Calculated properties

Formula; System; Functional; Remark; Result
gaseous GeMe3(StBu); name: (tert-butanethiolato)trimethylgermane; G0W0@ωB97X-D3(BJ)//ωB97X-D3(BJ); not checked against measurements; "binding energy of occupied level 15 counted down from the HOMO, degenerate levels counted once 21.4 eV; binding energy of occupied level 16 counted down from the HOMO, degenerate levels counted once 21.9 eV; binding energy of occupied level 17 counted down from the HOMO, degenerate levels counted once 22.4 eV; binding energy of occupied level 18 counted down from the HOMO, degenerate levels counted once 23.0 eV; binding energy of occupied level 19 counted down from the HOMO, degenerate levels counted once 26.2 eV"
gaseous (SiMe2O)3; name: hexamethylcyclotrisiloxane; G0W0@ωB97X-D3(BJ)//ωB97X-D3(BJ); not checked against measurements; "binding energy of occupied level 15 counted down from the HOMO, degenerate levels counted once 22.2 eV; binding energy of occupied level 16 counted down from the HOMO, degenerate levels counted once 22.8 eV; binding energy of occupied level 17 counted down from the HOMO, degenerate levels counted once 29.9 eV; binding energy of occupied level 18 counted down from the HOMO, degenerate levels counted once 31.0 eV"